β-SiC, Pt_Si defect, 3C polytype, charge +1, spin 1/2, about C1 symmetry, nucleus: C with 4 Si at 1.88 to 1.89 Å, 4.76 Å from the atom with the most spin, mean of 2 alike | r2SCAN on HSE06 geometries (remark: in a test radical the isotropic part was over 25% off the all-electron value) | ¹³C Fermi contact term a 19.9 MHz | axial component b of the carbon-13 hyperfine tensor (A∥ = a + 2b) 2.99 MHz